Formula, Space group, Case, observed, Method, Remark, Result
CaPb2Te3, -, "(010) film, film thickness ~10 Å", -, hybrid DFT (HSE06), -, electron affinity 3.21 eV
TlMnAlF6, P312, "H_i[0] center, 27-atom supercell", -, PBEsol+DMFT, -, largest long-lived d-shell local moment in the paramagnetic state 4.919 μB; maximum instantaneous local moment of a d shell 4.926 μB
In2B2As3Sb, Cm, -, -, hybrid DFT (HSE06), -, computed bandgap 0.00 eV
ordered CuS0.5Te0.5, P4mm, "Br_S center, doped with 25% bromine", -, PBEsol+D3(BJ), -, electronic DOS in a window of about ±0.4 eV centered on the Fermi energy 0.548 states/eV per atom
ordered InAs0.875Sb0.125, R3, "As_In[0] center (site 1 of 4), 32-atom cell, μ_i = μ_i(pure element)", -, PET-OMAD-S+D3(BJ) (machine-learned potential), -, E_f 0.90 eV
(010) ordered Cd0.8Hg0.2S surface, Imm2, 10.3 Å thin film, -, hybrid DFT (HSE06), -, VBM depth below vacuum 6.38 eV
Sc3SiSe, -, "(100) film, ~15 Å thick, indexed on the ordered crystal's axes, outermost Sc replaced by Fe", -, DFT (PBEsol), -, ⟨d_NN⟩ 2.556 Å; thickness d from the bottommost to the topmost atom 12.86 Å; nearest-neighbor distance between a substituted site and the rest of the film 2.297 Å
barium monosulfide, R-3m, with +0.8% equibiaxial strain applied parallel to (111), unstrained BaS (Fm-3m): band gap = 3.78 eV, evGW0@r²SCAN, -, computed largest spacing between adjacent energy levels near the Fermi level 3.407 eV; computed energy gap between occupied and unoccupied states 3.407 eV
ordered Hg0.6Zn0.4Te, F222, "Cd_Zn center, 1/6 substitution", -, DFT (r2SCAN), -, "lattice parameter a 6.401 Å; b 6.403 Å; c lattice constant 32.21 Å; ⟨d_NN⟩ (dopant site, 4-fold coordination) 2.838 Å; change in average atomic volume 1.382 %"
In4Ga3As7, P1, "V_As[0] center (site 2 of 7), 28-atom cell, μ_i = μ_i(pure element)", -, DFT (LDA), doubtful: it includes the strain energy of another functional's geometry, E_f 2.88 eV
MnNiGe, Pnma, "(001) surface, 7.0 Å film", -, DFT (PBEsol), -, electronic DOS in a window of about ±0.2 eV centered on the Fermi energy 0.723 states/eV per atom; spin polarization P close to the Fermi level -19.29 %; largest on-site spin moment 3.492 μB
Ti2Ni2Ga, P4/mbm, -, -, AM05, -, electronic DOS in a window of about ±0.4 eV centered on the Fermi energy 0.684 states/eV per atom
Mg4CuIn, C2/c, "Li_Mg center (13-fold site), 1/16 substitution", -, DFT (PBEsol), -, substitution energy E_sub -0.11 eV
Fe2Pd12ZnHg, I4/mmm, -, -, DFT (LDA), -, computed bandgap 0.00 eV
(10-10) Hf3IrAu2Al3 surface, P-62m, 11.6 Å thin film, -, DFT (LDA), -, work function 3.60 eV
ruthenium monoboride, -, "(11-20) film, about 7 Å thick, with iron in place of the outermost ruthenium", -, hybrid DFT (HSE06), -, electronic DOS in a window of about ±0.2 eV centered on the Fermi energy 0.109 states/eV per atom; spin polarization P close to the Fermi level -1.83 %; largest on-site spin moment 2.256 μB
KSeO4, P-1, -, -, MACE-MPA-0 (machine-learned potential), -, shear modulus (VRH average) 8.36 GPa; Hill Young's modulus E_H 21.46 GPa; max. Γ phonon freq. (computed cell) 838.8 1/cm; Poisson's ratio (Hill) 0.283; aggregate compressional wave velocity V_P 3.177 km/s; polycrystalline shear wave velocity 1.746 km/s
Hf2V3Pt, R-3m, "Pd substituting for Pt, 1 in 4", -, DFT (PBEsol), -, substitution energy E_sub 1.25 eV
CdZn4Se2Te3, R3m, -, -, PET-OMat-S (machine-learned potential), -, compression modulus 43 GPa
MgCu2SnTe4, P-42m, "V_Cu[0] center, 32-atom supercell", -, DFT (r2SCAN), -, "avg. 1NN radial relaxation around the defect (+ outward, − inward) -0.059 Å; maximum atomic displacement in the host lattice 0.076 Å"
(10-11) Ag2Al3 surface, R-3m, 10.2 Å thin film, -, DFT (PBEsol), -, γ_surf 1.06 J m-2
SrNiF4, Cmc21, "(010) surface, 21.5 Å film", -, hybrid DFT (HSE06), not the ground state, largest on-site spin moment 1.800 μB
Zr2FeSi2, P4/mbm, "(100) surface, 6.1 Å film", -, DFT (LDA), -, work function 3.84 eV
ScTi2Ir9, P4/mmm, "Ag_Ir center (site 1 of 4), doped with 11.1% silver", -, TM, -, electronic DOS in a window of about ±0.4 eV centered on the Fermi energy 0.776 states/eV per atom